DFT results

At the r²SCAN level, a neutral S-site vacancy (site 2 of 3) in Y6BS5 (C2/m) (36-atom cell) shows a mean outward relaxation of the nearest neighbours around the defect of -0.001 Å and a maximum host-atom displacement Δr_max of 0.023 Å.